Simulation summary

HSE06@PBE predicts that SnSi4Ge5 (Cm) has a calculated lowest direct bandgap of 1.094 eV.

PBEsol predicts that GeMoS₄ (Imma) has a ρ of 4.238 g/cm3, a mean nearest-neighbour (NN) spacing of 2.390 Å, an a of 6.476 Å, a cell length b of 7.023 Å, a cell parameter along the c axis of 10.23 Å and a Ge-site bond length averaged over the 6 nearest neighbours of 2.457 Å.

WC predicts that HfMoO₅ (Cm) (Cm atomic arrangement with 71% mixed pairs) (remark: doubtful) has a direction-averaged hole mass m_h (harmonic mean) of 2.547 m0.

MACE-MPA-0 (machine-learned potential) predicts that calcium digermanide (P3̄m1) has an average volume per atom of 23.3 Å³ per atom.

PET-OMat-S (machine-learned potential) gives SrCdP (P6̄m2) an E_f of -0.55 eV per atom.

vdW-DF2 predicts that Zr₂TiN₂O (I4/mmm) has a calculated band gap E_g of 0.00 eV.

r²SCAN predicts that Zn₄InMnO₇ (P6₃/mmc) has a magnetic moment of 0.31 μ_B/atom.

MACE-MPA-0 (machine-learned potential) gives LuInGa₂O₆ (R3) an elastic constant C44 of 62.64 GPa, an isotropic Poisson ratio (VRH) of 0.309, a v_L (polycrystal) of 5.678 km s⁻¹, a transverse acoustic velocity v_T in polycrystalline form of 2.984 km s⁻¹ and a Debye temperature from elastic constants of 440.0 K.

PBE predicts that nisbite (nickel diantimonide) ((001) plane strained biaxially by +1.2%) has an electronic DOS in a window of about ±0.2 eV centered on the Fermi energy of 0.454 states/eV per atom and an average in-plane stress (σ_xx + σ_yy)/2 (tensile > 0) of 1.724 GPa.

PBE+U gives WTiO₄ (Cmmm) (uniaxial strain ∥ [001]: +2.25%) a calculated band gap E_g of 0.00 eV.

MACE-MPA-0 (machine-learned potential) gives VSi (Cmmm) (remark: without LO-TO splitting) a highest optical phonon frequency at Γ of 347 cm^-1.

SevenNet-0 (machine-learned potential) gives In3Ag5O4 (C2/m) (remark: without LO-TO splitting) a highest optical phonon frequency at Γ of 463 cm^-1.